Computed values

Calculations on a neutral Pt vacancy defect (next to 2 Pd, 8 Pt and 2 Ru) in Ru-Pt-Pd compound RuPt₆Pd in P4/mmm, #123 (32-atom simulation cell, with respect to the elemental phases) with DFT (PBEsol) yield a formation enthalpy of 1.34 eV.
Calculations on a neutral O interstitial in K2CdAsH in P21/m (30-atom cell, from the pure elements) with MACE-MPA-0 (machine-learned potential) yield a formation enthalpy of -3.68 eV.
With DFT (PBEsol), we obtain for a neutral He interstitial in KAgHfF6 in P312 (27-atom cell, from the pure elements) a formation enthalpy of 0.08 eV.
With SevenNet-0 (machine-learned potential), we obtain for a neutral O vacancy (next to 2 In, 1 Mg and 1 Zn) in MgZnIn4O8 in R3m (28-atom cell, from the pure elements) a formation enthalpy of 4.08 eV.
Calculations on neutral In on the Sn site (site 2 of 3) in Sr-In-Rh-Sn compound Sr₂InRh₃Sn₄ in P4̄m2, #115 (30-atom simulation cell, with respect to the elemental phases) with r2SCAN meta-GGA yield a formation enthalpy of 0.23 eV.
With PET-OMat-S (machine-learned potential), we obtain for a neutral N vacancy (next to 1 In and 5 Sc) in Sc6InN7 in R-3 (28-atom cell, from the pure elements) a formation enthalpy of 2.75 eV.
Calculations on a neutral W vacancy defect (site 2 of 2) in tungsten molybdenum aluminum nitride W₂Mo₃AlN₆ in P3m1, #156 (48-atom simulation cell, with respect to the elemental phases) with HSE06 hybrid DFT (remark: doubtful: it includes the strain energy of another functional's geometry) yield a formation enthalpy of 1.31 eV.
Calculations on a neutral C interstitial defect in Pt-Pd compound PtPd₃ in I4/mmm, #139 (32-atom simulation cell, Pd-rich chemical potentials) with SevenNet-l3i5 (machine-learned potential) yield a formation enthalpy of 1.24 eV.
With r2SCAN+rVV10, we obtain for a neutral O vacancy defect (4-fold site) in calcium iron gallium oxide CaFeGaO₄ in Cmcm, #63 (28-atom simulation cell, with respect to the elemental phases) (remark: doubtful: it includes the strain energy of another functional's geometry) a formation enthalpy of 5.11 eV.
Calculations on a neutral Se vacancy defect (site 1 of 2) in ordered SrS₀.₂Se₀.₈ in I4/mmm, #139 (30-atom simulation cell, with respect to the elemental phases) with DFT (PBEsol) yield a formation enthalpy of 4.58 eV.
Calculations on a neutral Rh vacancy defect in Ru-Rh-Co-Al compound Ru₃Rh₂CoAl₆ in Immm, #71 (24-atom simulation cell, with respect to the elemental phases) with BLYP (remark: doubtful: it includes the strain energy of another functional's geometry) yield a formation enthalpy of 2.01 eV.
Calculations on a neutral C vacancy defect (site 2 of 3) in BeB₂C₂ in Pmmn, #59 (40-atom simulation cell, with respect to the elemental phases) with DFT-LDA (remark: doubtful: it includes the strain energy of another functional's geometry) yield a formation enthalpy of 4.54 eV.
With HSE06 hybrid DFT, we obtain for neutral Ni on the Cu site in Ti-Ni-Cu compound Ti₂Ni₃Cu₃ in R32, #155 (32-atom simulation cell, with respect to the elemental phases) (remark: doubtful: it includes the strain energy of another functional's geometry) a formation enthalpy of -0.15 eV.
With HSE06 hybrid DFT, we obtain for neutral Al on the In site in ordered In₀.₂₅Al₀.₇₅P₀.₅As₀.₅ in P3m1, #156 (72-atom simulation cell, with respect to the elemental phases) (remark: doubtful: it includes the strain energy of another functional's geometry) a formation enthalpy of -0.85 eV.
With MACE-MPA-0 (machine-learned potential), we obtain for neutral Sn on the Au site (site 3 of 3) in Pd-Au-Sn compound Pd₇Au₆Sn₃ in P4/mmm, #123 (32-atom simulation cell, with respect to the elemental phases) a formation enthalpy of -0.05 eV.
Calculations on a neutral Ge vacancy defect (site 7 of 9) in Ge₉Si₂C in P3m1, #156 (48-atom simulation cell, with respect to the elemental phases) with PET-MAD-S 1.6 (machine-learned potential) yield a formation enthalpy of 2.23 eV.
With DFT (PBEsol), we obtain for a neutral H interstitial defect in La-Co-Zn-Bi compound La₂CoZnBi in P4/mmm, #123 (30-atom simulation cell, with respect to the elemental phases) a formation enthalpy of 0.18 eV.
Calculations on a neutral Fe vacancy defect (site 3 of 6) in Mn-Fe-Ga compound MnFe₁₄Ga in Cmmm, #65 (32-atom simulation cell, with respect to the elemental phases) with r2SCAN+rVV10 (remark: doubtful: it includes the strain energy of another functional's geometry) yield a formation enthalpy of 1.64 eV.
Calculations on a neutral Zn vacancy defect in ordered ZnS₀.₂₅Se₀.₇₅ in P4̄3m, #215 (32-atom simulation cell, with respect to the elemental phases) with MACE-MPA-0+D3(BJ) (machine-learned potential) yield a formation enthalpy of 2.60 eV.
Calculations on a neutral Si vacancy defect (site 4 of 5) in ordered RuGe₀.₁₂₅Si₀.₈₇₅ in P4/mmm, #123 (32-atom simulation cell, with respect to the elemental phases) with HSE06 hybrid DFT (remark: doubtful: it includes the strain energy of another functional's geometry) yield a formation enthalpy of 1.72 eV.
Calculations on a neutral Ca self-interstitial in Ca-Ag-Ga compound Ca₆AgGa₅ in Cmmm, #65 (36-atom simulation cell, with respect to the elemental phases) with PET-OMAD-S (machine-learned potential) yield a formation enthalpy of 1.74 eV.
Calculations on a neutral O interstitial defect in magnesium gallium tin nitride MgGa₂SnN₄ in Pm, #6 (32-atom simulation cell, with respect to the elemental phases) with DFT (PBEsol) yield a formation enthalpy of 0.42 eV.
Calculations on a neutral Cd vacancy defect (site 4 of 5) in Cd₅HgS₄Se₂ in P3m1, #156 (36-atom simulation cell, with respect to the elemental phases) with DFT (PBEsol) yield a formation enthalpy of 3.91 eV.
With MACE-MPA-0 (machine-learned potential), we obtain for neutral As on the Te site (2-fold site) in As₂Te₅ in C2/m, #12 (35-atom simulation cell, Te-rich chemical potentials) (remark: doubtful: it includes the strain energy of another functional's geometry) a formation enthalpy of 0.40 eV.